Relaxed structures from a DFT study of these cases:
- rutile TiO2 with 1 Pb for Ti and 2 interstitial H in 16 formula units; lowest arrangement found, stress-free
- anatase TiO2 with 1 Pb for Ti and 2 interstitial H in 16 formula units; lowest arrangement found, stress-free

They can include metastable forms, forms that only their symmetry keeps from distorting, and reference structures, such as a clean host or a free molecule. Many lattices were held, and may come from another functional. Learned potentials proposed many of the starting structures, and made any amorphous part.

A crystal, started in the rutile structure (2 H, 32 O, 1 Pb and 15 Ti atoms), loosely relaxed in PBEsol with the lattice free:
50
Lattice="4.6024 4.5944 6.0019 4.614 4.5789 -5.999 -4.748 4.7242 -5.99" pbc="T T T"
O 0.81 8.361 -10.438
O 1.229 10.629 -9.236
Ti 0.032 9.203 -8.91
Ti 2.362 6.906 -7.385
Ti -2.38 7 -7.425
O 0.84 8.49 -7.411
Pb 2.277 11.668 -7.406
Ti -0.229 4.689 -6.016
O 1.286 6.066 -5.984
O 3.12 7.787 -5.956
H 2.669 9.518 -4.587
O 0.761 3.77 -4.483
Ti -2.39 7.031 -4.496
Ti 1.972 6.961 -4.453
O 0.824 8.414 -4.459
O 3.461 10.1 -4.479
O -1.005 5.586 -4.445
O 3.761 5.693 -4.447
H 4.364 6.477 -4.385
O 5.379 8.266 -4.428
O -1.511 3.214 -2.95
Ti -0.177 4.628 -2.986
O 3.042 7.855 -2.961
Ti 4.577 9.26 -2.957
O 5.87 10.641 -2.99
O 3.22 3.247 -2.883
O 1.335 6.023 -2.947
O 0.895 3.657 -1.501
O 3.761 5.584 -1.456
Ti 2.391 6.872 -1.525
O 0.634 8.36 -1.454
O 5.228 8.443 -1.456
O 3.552 10.216 -1.459
O -0.844 5.349 -1.447
Ti 0.138 4.514 -0.078
O 1.397 1.392 -0.01
O 3.202 3.24 -0.024
O 1.346 5.99 0.039
O 3.029 7.875 0.019
Ti 4.633 4.683 0.056
Ti -0.019 9.23 0.077
O 5.9 5.968 0.384
O 7.849 8.026 0.478
O 3.631 5.583 1.534
Ti 2.251 6.829 1.533
Ti 6.754 7.133 1.659
O 3.302 3.343 2.66
Ti 4.61 4.658 3.114
O 5.982 6.005 3.099
O 3.616 5.484 4.525

A crystal, started in the rutile structure (2 H, 32 O, 1 Pb and 15 Ti atoms), loosely relaxed in PBEsol with the lattice free:
50
Lattice="4.833 4.7065 6.0022 4.8231 4.6847 -5.9776 -4.6543 4.5066 -5.9853" pbc="T T T"
O 1.07 8.277 -10.456
O -1.247 7.723 -8.978
Ti 0.092 9.05 -8.961
Ti -2.277 6.724 -7.47
Ti 2.657 6.976 -7.539
O 1.109 8.313 -7.487
Ti 2.603 11.55 -7.477
O -0.768 5.709 -7.079
O -3.071 5.779 -5.979
O 1.695 6.02 -6.001
O 3.426 7.887 -5.958
Ti 4.863 9.224 -6.026
Ti 0.399 9.289 -5.997
O 1.722 10.57 -5.959
Ti 4.907 13.76 -5.954
Ti 0.33 4.765 -5.876
O 4 10.31 -4.812
O 3.968 5.56 -4.467
Ti -2.339 6.694 -4.469
Ti 2.571 6.931 -4.499
O 1.03 8.261 -4.484
O 1.022 3.662 -4.416
O -0.759 5.541 -4.409
Ti 2.614 11.514 -4.416
O -1.338 3.234 -2.989
Ti 0.067 4.533 -2.978
O 1.571 5.904 -3.012
O 3.213 7.704 -2.976
Ti 0.075 9.035 -2.997
O 1.863 10.541 -2.974
O 6.638 10.841 -2.968
O 6.318 6.183 -2.945
Pb 4.906 9.26 -2.934
Ti 2.371 6.74 -1.598
O 1.009 3.645 -1.539
O -0.764 5.528 -1.546
O 3.97 5.574 -1.479
O 1.006 8.217 -1.507
O 5.937 8.298 -1.098
O 3.279 3.446 0.016
O 1.704 5.939 0.048
O 8.216 8.017 0.02
O 3.337 8.053 0.003
H 2.761 8.865 -0.042
H 2.658 4.219 0.066
O 1.047 3.552 1.17
O 4.042 5.654 1.497
Ti 2.556 6.881 1.498
O 3.279 3.344 3.006
O 4.042 5.625 4.484

A crystal, started in the rutile structure (2 H, 32 O, 1 Pb and 15 Ti atoms), loosely relaxed in PBEsol with the lattice free:
50
Lattice="4.5923 4.588 5.9845 4.6229 4.578 -6.0003 -4.7572 4.7429 -5.9766" pbc="T T T"
O 0.751 8.293 -10.471
O -1.557 7.83 -8.957
O 1.251 10.642 -8.96
Ti 2.308 6.718 -7.601
Ti -2.441 6.874 -7.457
O 0.826 8.413 -7.457
H 1.587 9.018 -7.299
O 1.2 5.894 -6.35
O 3.163 7.933 -6.4
O 2.981 12.431 -5.968
O -3.358 6.039 -5.939
Ti 4.487 13.79 -5.947
O 0.848 3.768 -4.512
O 3.804 5.304 -4.491
O -0.972 5.593 -4.483
Pb 2.144 6.967 -4.526
O 5.272 8.219 -4.464
O 0.488 8.552 -4.465
O 3.479 10.054 -4.491
Ti 2.17 11.427 -4.548
Ti -2.393 6.828 -4.404
O -1.51 3.233 -3.057
Ti 4.444 9.202 -3.068
O 5.851 10.58 -3.057
Ti 0.016 4.437 -3.021
Ti 4.47 4.478 -3.02
Ti -0.185 9.274 -2.916
O 1.199 5.917 -2.663
O 3.132 7.927 -2.641
O 0.841 3.633 -1.503
O 3.638 5.449 -1.518
O -1 5.655 -1.463
H -0.371 6.416 -1.537
Ti 6.661 6.987 -1.504
O 0.646 8.32 -1.49
O 5.375 8.259 -1.504
O 3.496 10.169 -1.467
Ti 2.25 6.83 -1.444
O 3.084 3.167 0.029
Ti -0.032 4.455 -0.019
O 5.918 5.956 0.004
Ti 4.448 9.247 -0.005
O 1.265 5.978 0.059
O 3.068 7.827 0.069
Ti 4.28 4.653 0.154
Ti 2.097 6.973 1.474
O 3.524 5.532 1.551
O 3.077 3.156 3.011
O 5.943 5.955 2.997
O 3.641 5.444 4.536

A crystal, started in the rutile structure (2 H, 32 O, 1 Pb and 15 Ti atoms), loosely relaxed in PBEsol with the lattice free:
50
Lattice="4.7618 4.7547 6.0117 4.7384 4.7461 -5.9872 -4.605 4.5891 -6.0052" pbc="T T T"
O 1.128 8.268 -10.095
Ti 0.095 9.247 -8.915
Ti 2.584 7.145 -7.458
Ti -2.058 7.136 -7.364
O 1.077 8.409 -7.439
Ti 0.237 4.759 -6.02
O 1.592 6.063 -5.999
O 3.434 7.856 -5.984
Ti 0.203 9.365 -5.957
O 1.073 8.418 -4.573
O 0.912 3.784 -4.528
O -0.813 5.606 -4.52
Ti 2.498 6.985 -4.491
O 5.684 8.577 -4.488
O 3.835 10.297 -4.476
O 3.776 5.703 -4.178
Ti 0.056 9.148 -3.074
O -1.282 3.199 -3.002
O 3.263 3.298 -3.028
Ti 0.108 4.844 -3.022
O 1.489 6.068 -3.032
O 6.183 6.198 -3.013
O 3.375 7.963 -3.002
Ti 4.591 9.342 -2.993
O 6.312 10.721 -3.007
H 6.933 9.955 -2.923
O 1.137 8.285 -1.896
O 1.001 3.856 -1.48
O -0.859 5.555 -1.499
Ti 7.007 7.014 -1.454
O 5.64 8.513 -1.488
O 3.926 10.36 -1.505
O 3.831 5.641 -1.446
Ti 2.475 7.003 -1.431
O 1.61 1.695 0
O 3.373 3.379 0.025
Ti 0.225 4.733 -0.006
O 1.468 6.179 -0.008
O 6.142 6.167 -0.001
O 7.843 7.919 -0.006
O 3.253 8.007 -0.02
Pb 0.262 9.311 -0.024
O 3.837 5.645 1.44
Ti 2.584 7.153 1.52
Ti 7.152 7.157 1.482
Ti 2.328 2.356 1.565
O 3.219 3.317 3.009
O 6.029 6.308 3.013
H 5.24 6.902 3.098
O 3.759 5.681 4.177

A crystal, started in the rutile structure (2 H, 32 O, 1 Pb and 15 Ti atoms), loosely relaxed in PBEsol with the lattice free:
50
Lattice="4.687 4.8073 5.9896 4.6894 4.8166 -5.9988 -4.5262 4.6558 -5.9968" pbc="T T T"
O 1.125 8.627 -10.56
Ti 0.049 9.332 -9.076
O -1.256 7.947 -8.979
O 1.188 8.517 -7.866
Ti 2.404 7.149 -7.455
O 1.425 6.365 -6.021
O -1.375 7.823 -6.01
O 3.297 8.099 -6.015
Ti 4.678 9.372 -5.974
Pb 0.229 9.513 -6.002
H 4.435 12.094 -5.974
O 3.692 12.748 -6
O 3.739 5.702 -4.567
O 1.033 3.941 -4.523
O -0.866 5.591 -4.52
Ti 2.273 7.047 -4.48
Ti -2.14 7.051 -4.514
O 5.66 8.695 -4.514
O 3.869 10.453 -4.533
O 1.239 8.537 -4.116
O -1.268 3.292 -3.018
Ti -0.038 4.719 -2.979
O 1.425 6.227 -2.993
O 6.063 6.414 -2.993
H 4.301 7.361 -2.995
O -1.225 7.97 -3.036
O 3.53 7.985 -3.031
Ti 4.836 9.786 -3.042
O 6.147 11.07 -3.017
Ti 0.106 9.403 -2.908
O 3.672 5.758 -1.849
Ti 6.987 7.224 -1.613
Ti 2.306 2.398 -1.473
O 0.955 3.847 -1.487
O -0.828 5.628 -1.498
Ti 2.297 7.032 -1.475
O 5.735 8.76 -1.507
O 3.83 10.392 -1.509
O 1.133 8.604 -1.441
Ti 4.707 9.397 -0.053
Ti 0.087 0.151 0.027
O 1.367 1.513 -0.003
O 1.525 6.255 0.01
O 6.25 6.604 -0.022
O 3.453 7.969 -0.008
Ti 2.496 7.18 1.504
Ti 6.93 7.235 1.582
O 3.685 5.787 1.842
O 6.088 6.355 2.97
O 3.754 5.705 4.558

A crystal, started in the rutile structure (2 H, 32 O, 1 Pb and 15 Ti atoms), relaxed in PBEsol with the lattice free:
50
Lattice="4.7894 4.6536 5.9817 4.8165 4.6729 -6.0177 -4.6425 4.5265 -5.9967" pbc="T T T"
O 1.067 8.256 -10.535
O -1.279 7.754 -9.009
Ti 2.691 7.095 -7.673
O 1.099 8.265 -7.538
O -0.87 5.723 -7.059
H 2.297 4.986 -6.077
Ti 4.79 9.225 -6.08
O 1.715 5.798 -6.027
O -3.186 5.873 -5.991
O 3.372 7.86 -5.999
Ti 0.396 9.226 -6.04
O 1.668 10.553 -6.021
O 3.939 10.362 -4.932
O 5.794 8.267 -4.811
O 0.959 3.67 -4.459
O 3.949 5.534 -4.512
Ti 2.496 6.946 -4.498
O 1.01 8.188 -4.544
O -0.829 5.551 -4.427
O -1.341 3.276 -3.054
O 6.668 10.773 -3.057
Ti 4.692 4.639 -3.008
Ti 0.114 4.684 -2.98
O 1.565 5.926 -3.019
O 6.246 6.127 -3.014
O 3.253 7.685 -3.021
Pb 4.832 9.414 -2.996
O 1.797 10.531 -3.043
O 0.945 3.655 -1.558
O -0.819 5.537 -1.577
Ti 2.407 6.857 -1.555
Ti 2.298 2.252 -1.498
O 3.96 5.53 -1.529
Ti 7.162 7.084 -1.467
O 0.995 8.204 -1.541
O 5.752 8.226 -1.215
O 3.342 7.85 -0.06
O 8.075 8.087 -0.081
O 3.214 3.459 -0.025
H 2.614 4.252 0.018
O 1.669 5.899 -0.014
Ti 0.224 9.103 -0.001
Ti 4.696 9.163 0.086
Ti 2.498 6.873 1.418
O 4.022 5.576 1.463
Ti 7.183 7.041 1.546
Ti 2.234 2.238 1.56
O 3.199 3.338 2.993
Ti 4.609 4.581 2.967
O 4.019 5.604 4.435

A crystal, started in the rutile structure (2 H, 32 O, 1 Pb and 15 Ti atoms), relaxed in r2SCAN+rVV10 with the lattice free:
50
Lattice="4.778 4.6438 6.005 4.8002 4.6597 -6.0346 -4.6397 4.522 -6.0174" pbc="T T T"
O 1.05 8.238 -10.561
O -1.291 7.73 -9.037
Ti 2.675 7.079 -7.685
O 1.083 8.241 -7.557
O -0.884 5.711 -7.082
H 2.267 5.008 -6.104
O 1.692 5.803 -6.055
Ti 0.382 9.203 -6.055
Ti 4.78 9.219 -6.094
O -3.193 5.861 -6.008
O 3.361 7.845 -6.015
O 1.65 10.53 -6.04
Ti -0.101 4.508 -5.921
O 3.916 10.333 -4.938
O 5.773 8.248 -4.813
O 0.998 8.171 -4.557
O 0.951 3.665 -4.474
O 3.925 5.518 -4.519
Ti 2.499 6.933 -4.501
O -0.828 5.546 -4.444
O -1.345 3.279 -3.059
O 6.658 10.743 -3.059
Ti 4.686 4.626 -3.022
Ti 0.104 4.677 -2.996
O 1.559 5.914 -3.022
O 6.223 6.103 -3.022
O 3.237 7.677 -3.025
Pb 4.814 9.405 -2.998
O 1.769 10.501 -3.05
O 0.939 3.647 -1.561
O -0.819 5.53 -1.577
Ti 2.408 6.83 -1.551
Ti 2.281 2.246 -1.518
O 3.94 5.515 -1.532
Ti 7.142 7.068 -1.482
O 0.985 8.188 -1.538
O 5.737 8.211 -1.22
O 3.329 7.835 -0.054
O 8.054 8.052 -0.067
O 3.208 3.442 -0.016
H 2.622 4.224 0.028
O 1.648 5.897 -0.008
Ti 0.217 9.081 -0.014
Ti 2.489 6.868 1.437
O 4.01 5.567 1.471
Ti 7.164 7.026 1.535
Ti 2.223 2.236 1.558
O 3.193 3.333 3.006
Ti 4.614 4.579 2.975
O 4.008 5.591 4.46

A crystal, started in the rutile structure (2 H, 32 O, 1 Pb and 15 Ti atoms), relaxed in LDA with the lattice free:
50
Lattice="4.7407 4.5744 5.942 4.7578 4.5861 -5.9643 -4.6211 4.4687 -5.9513" pbc="T T T"
O 1.015 8.096 -10.433
O -1.319 7.638 -8.93
Ti 2.628 6.951 -7.578
O 1.045 8.098 -7.47
O -0.875 5.672 -6.994
H 2.285 4.846 -6.022
O 1.701 5.676 -5.985
Ti 0.347 9.065 -5.986
Ti 4.726 9.081 -6.033
O 1.622 10.38 -5.971
Ti -0.098 4.454 -5.857
O -3.169 5.779 -5.942
O 3.308 7.739 -5.941
O 3.878 10.219 -4.894
O 5.69 8.111 -4.741
O 3.907 5.446 -4.468
O 0.964 8.041 -4.497
O 0.915 3.602 -4.425
O -0.833 5.491 -4.395
Ti 2.457 6.812 -4.447
O -1.362 3.237 -3.026
Ti 0.078 4.614 -2.968
Ti 4.677 4.566 -2.991
O 1.545 5.81 -2.991
O 6.177 5.988 -2.98
O 3.201 7.573 -2.985
Pb 4.733 9.286 -2.966
O 1.729 10.339 -3.014
O 6.602 10.54 -3.01
O -0.829 5.476 -1.56
Ti 2.277 2.241 -1.517
O 0.907 3.585 -1.542
O 3.917 5.441 -1.506
Ti 2.394 6.73 -1.523
Ti 7.078 6.962 -1.47
O 0.955 8.056 -1.516
O 5.655 8.083 -1.223
O 3.28 7.732 -0.053
O 7.943 7.974 -0.058
O 3.151 3.431 -0.006
H 2.558 4.243 0.026
O 1.65 5.763 -0.002
Ti 0.224 8.984 -0.013
Ti 2.471 6.77 1.439
Ti 2.221 2.23 1.542
O 3.991 5.498 1.457
Ti 7.099 6.926 1.509
Ti 4.611 4.524 2.947
O 3.165 3.293 2.971
O 3.992 5.519 4.425
